With MACE-MPA-0 (machine-learned potential), we obtain for Li3SbNi2O6 (C2/c) a bulk modulus of 104 GPa.
With PBE+D3(BJ), we obtain for W3MoS6Te2 (Pm) a bulk modulus of 58 GPa.